A Si atom (bonded to 3 O at 1.61 to 1.66 Å and 1 Si at 2.52 Å; 1.2 Å from the defect's centre; 2.4 Å into the amorphous SiO2 from the Si0.75Ge0.25/SiO2 interface at the channel's upper face) at an O vacancy (charge 0; 2.2 Å into the amorphous SiO2 from the Si0.75Ge0.25/SiO2 interface at the channel's upper face) in a stack of HfO2/SiO2 gate stack on Si0.75Ge0.25(001) biaxially strained to Si was studied in HSE06 ΔSCF (remark: atoms' shifts narrowly missed their lab check; one small model of the interface; the alloy is an ordered stand-in; the frozen core made Si's shifts 12% too large in test molecules), where its Si 2p core-level shift (CLS) referenced to the same atom in the defect-free cell equals -0.70 eV. Within HSE06 on r2SCAN geometries, a Zn atom (neighbours O at 1.95, 1.95, 2.01 and 2.01 Å; nearest metal Zn at 2.96 Å; 4.18 Å from the defect) at interstitial H (charge 0; as H on metal; nearest metals Zn at 1.8 Å, Ga at 3.1 Å, Zn at 3.2 Å, In at 3.2 Å and In at 3.3 Å) in amorphous InGaZnO4 of low density (5.24 g/cm³) (remark: a learned potential made the glass; this form is never the stable one in HSE06) is found to have a s contribution to the local spin moment in the PAW sphere of 0.001 electrons, a l = 1 projected spin population in the atom's PAW augmentation sphere of 0.005 electrons and a local d spin magnetization in the PAW sphere of 0.004 electrons. Within rev-vdW-DF2//r2SCAN+rVV10, the reaction O-SiMe2(NMe2)* + NH2 → O-SiMe(NMe2)(CH2)* + NH3 (hydrogen abstraction by a radical; following O-H* + SiMe2(NMe2)2 → O-SiMe2(NMe2)* + HNMe2; the grafted Si is bonded to one O of the surface) on α-cristobalite SiO2(101) with 4.9 single silanols per nm² (1.63 nm² cell) (remark: not checked against measurements; depends on whether the radical takes a hydrogen bond) is found to have a forward reaction barrier from the adsorbed state of 0.22 eV, a relative energy of the transition state (zero = separated reactants) of 0.02 eV and a ΔE‡_rev (adsorbed products) of 0.47 eV. A N vacancy defect in sinoite (Si2N2O) (charge 0, spin 1/2, about C1 symmetry, nucleus: Si with 1 O at 1.65 Å and 2 N at 1.77 Å, 2.77 Å from the atom with the most spin) was studied in r2SCAN on HSE06 geometries (remark: a lower, rearranged state exists; the state is in doubt; the isotropic part lacks core polarization), where its isotropic ²⁹Si hyperfine parameter A_iso equals 50.3 MHz and its anisotropic part b of the silicon-29 hyperfine interaction (where A∥ = a + 2b) equals -8.81 MHz. A Ga atom (bonded to 4 O; 2.86 Å from the defect) at interstitial H (charge -1; as H on metal; nearest metals In at 1.9 Å, In at 1.9 Å, Ga at 2.8 Å, Ga at 2.9 Å and In at 3.2 Å) in amorphous oxide with a metal composition of In:Ga:Zn = 4:2:3 was studied in HSE06 on r2SCAN geometries (remark: such values missed their lab check; a learned potential made the glass; usually not the lowest form at this charge), where its ⁷¹Ga QCC (C_Q) equals -16.9 MHz. A Zr atom (in C8H25N4Zr; bonded to 4 N, and to 2 O of the surface) of reacted Zr(NMe2)4 (turned into C8H25N4Zr (with H from the slab, on Hf and O)) on amorphous HfO2 with a surface OH density of 6.7 nm⁻² (coverage 0.84 per nm²) was studied in PBEsol ΔSCF on r2SCAN+rVV10 geometries (remark: not checked against measurements; one small patch, and a learned potential made the glass; other products may be lower; less sure for a transition metal in a compound), where its core-level Zr 3d5/2 binding-energy shift (relative to Zr bonded to 4 N in gaseous Zr(NMe2)4) equals 0.51 eV. a (111) superlattice of perovskite SrTiO3 and SrZrO3 (2 and 2 cation planes in turn, stress-free, space group Pc, pseudocubic axes a ≤ b ≤ c) was studied in DFT-PBEsol (remark: not checked against measurements; omits the quantum motion that keeps real SrTiO3 non-polar), where its site-averaged Ti polar displacement δ_a equals 0.008 angstrom, its mean Ti polar displacement ⟨u_b⟩ equals 0.004 angstrom, its avg. Ti polar shift ∥ c equals 0.004 angstrom and its ionic polarization P_ion (nominal charges) equals 0.7 μC/cm2. Within ωB97M-V//ωB97X-D3(BJ), CoFCl⁻(g) → CoCl⁻(g) + F(g) (remark: not checked against measurements) is found to have a dissociation energy at 0 K of 5.92 eV.